{"compound": "tetragonal Ba2SrTe2", "space_group": "P4/mbm, #127", "method": "r2SCAN+rVV10", "⟨V_Bader⟩(Ba) [Å³]": 31.4, "⟨V_Bader⟩(Sr) [Å³]": 37.4, "⟨V_Bader⟩(Te) [Å³]": 49.5}
{"compound": "monoclinic O12Pb2V5", "space_group": "P2/c, #13", "method": "r2SCAN+U", "total magnetic moment per atom [μB per atom]": 0.00}
{"compound": "rhombohedral FHMnO", "space_group": "R3m, #160", "method": "r2SCAN+U+rVV10", "average volume per atom [Å³/atom]": 11.2}
{"compound": "monoclinic Cl4HgV2", "space_group": "C2/m, #12", "method": "r2SCAN+U+rVV10", "effective mass of holes in the b direction [m₀]": 0.27}
{"compound": "tetragonal Br5MnTl2", "space_group": "P4/mmm, #123", "method": "HSE06 hybrid DFT", "computed single-spin-channel band gap [eV]": 3.72}
{"compound": "cubic Cr3Ga", "space_group": "Pm-3n, #223", "method": "r2SCAN meta-GGA", "Ga quadrupolar coupling magnitude [MHz]": 10.9, "highest zero-field quadrupole resonance frequency of the Ga nuclei [MHz]": 5.45}
{"compound": "trigonal Cl6K2LiMn", "space_group": "P-3m1, #164", "method": "r2SCAN meta-GGA", "paramagnetic Curie temperature θp [K]": 255}
{"compound": "rhombohedral MnPt2Sn4", "space_group": "R-3m, #166", "method": "r2SCAN meta-GGA", "d(log moment)/d(log volume)": 0.57, "bulk modulus [GPa]": 94.5}
{"compound": "tetragonal CuNiPt", "space_group": "I4mm, #107", "method": "r2SCAN meta-GGA", "E_form [eV atom⁻¹]": -0.05}
{"compound": "Ti3Ni4", "space_group": "R-3", "method": "r2SCAN meta-GGA", "C11 [GPa]": 240, "C12 [GPa]": 160, "C13 [GPa]": 136, "C33 [GPa]": 282, "C44 [GPa]": 37.8, "C14 [GPa]": -7.8}
{"compound": "cubic Ca3MgO", "space_group": "Pm-3m, #221", "method": "r2SCAN meta-GGA", "real part ε1 of the complex permittivity for 633 nm light": 3.2, "imaginary part of the dielectric constant at a wavelength of 633 nm": 10}
{"compound": "tetragonal IrOTi3", "space_group": "I4/mcm, #140", "method": "r2SCAN meta-GGA", "d(log moment)/d(log volume)": 17.4, "bulk modulus [GPa]": 208}
{"compound": "Pb3Mg3(TeO6)(PO4)2", "space_group": "P321", "method": "r2SCAN meta-GGA", "conduction-band density-of-states effective mass [m₀]": 0.53, "NC (300 K) [per cm³]": 9.8e+18, "energy separation to the next conduction band [eV]": 1.23, "mh [m₀]": 2.9, "hole density-of-states effective mass [m₀]": 3.8, "valence band effective density of states Nv at 300 K [per cm³]": 1.9e+20}
{"compound": "Ag2CuCl2F", "space_group": "Cmc21", "method": "r2SCAN+rVV10", "minimum Cu–F interatomic distance [Å]": 2.13, "minimum Cu–Cl interatomic distance [Å]": 2.21, "minimum Ag–F interatomic distance [Å]": 2.32}
{"compound": "Fe4Au", "space_group": "I4/m", "method": "r2SCAN meta-GGA", "unscreened intraband plasma energy [eV]": 6.39, "lowest plasmon excitation energy [eV]": 13.10, "plasmonic quality factor −ε1/ε2 at 633 nm": 0.45, "opaque-surface solar absorptance α_sol [%]": 34, "visible light transmittance of a 10 nm film [%]": 28, "spectral extent of optical hyperbolicity [eV]": 0.00}
{"compound": "tetragonal AlMnPdRh", "space_group": "I-4m2, #119", "method": "r2SCAN meta-GGA", "average volume per atom [Å³/atom]": 14.0}